melt-quenched amorphous InGaZnO$_{4}$ (quench rate 3 K/ps), O atom (neighbours Ga at 1.77 Å (which has 4 O), In at 2.01 Å (5 O)), defect-free, quenched sample 7, 1 eV broadening, energy scale calibrated to ZnO's measured peak
functional: LAK with a full core hole on r2SCAN geometries
remark: such values missed their lab check; a learned potential made the glass
O K-edge absorption onset at a cross section of 0.25 Mb: 530.63 eV
O K-edge XAS intensity-weighted average energy (IWAE, 528–548 eV): 538.23 eV
E$_{peak}$ (O K-edge XAS, peak 1 of 2): 533.3 eV
O K-edge absorption peak energy (2nd of 2 peaks): 538.5 eV